Simulation summary

ensemble Monte Carlo (on r²SCAN's valleys corrected by HSE06) predicts that ordered Cd0.5Zn0.5Te in #122 has a mean velocity of electrons over their first 50 nm at 100 kV/cm of 4.12 10⁷ cm/s and a drift velocity of electrons at 100 kV/cm of 0.53 10⁷ cm/s.